First-principles data

According to isotropic Eliashberg theory in r²SCAN, the niobium molybdenum selenide Nb2MoSe (P4/nmm, no. 129) (spin-orbit: if heavy) has a superconducting transition temperature from isotropic Eliashberg theory of 8.1 K.

At the isotropic Eliashberg theory in r²SCAN level, Zr2Nb2C3O (R-3m, no. 166) shows a superconducting transition temperature from isotropic Eliashberg theory of 9.9 K.

At the Eliashberg theory (on r²SCAN's linear response, with PBEsol's spin-orbit correction) level, TaGe2P4 (R3m, no. 160) (spin-orbit: if heavy) shows a superconducting transition temperature from isotropic Eliashberg theory of 6.3 K, an anisotropic Eliashberg T_c (r2SCAN, with any spin-orbit correction) of 8.0 K, an electron-phonon mass enhancement parameter λ of 0.94, an ω_log (r2SCAN, with any SOC correction) of 11.0 meV, an electronic heat capacity coefficient calculated with r2SCAN, after any correction for spin-orbit interaction of 11.63 mJ/(mol K²) and a defect-free London length λ_L calculated with r2SCAN, including the spin-orbit correction if any of 137 nm.

At the Eliashberg theory (on r²SCAN's linear response, with PBEsol's spin-orbit correction) level, the lithium platinum germanide Li3PtGe2 (I41/amd, no. 141) (spin-orbit: if heavy) shows a superconducting transition temperature from isotropic Eliashberg theory of 0.7 K, an anisotropic Eliashberg T_c (r2SCAN, with any spin-orbit correction) of 0.7 K, an electron-phonon mass enhancement parameter λ of 0.46, an ω_log (r2SCAN, with any SOC correction) of 14.1 meV, an electronic heat capacity coefficient calculated with r2SCAN, after any correction for spin-orbit interaction of 4.77 mJ/(mol K²) and a defect-free London length λ_L calculated with r2SCAN, including the spin-orbit correction if any of 56 nm.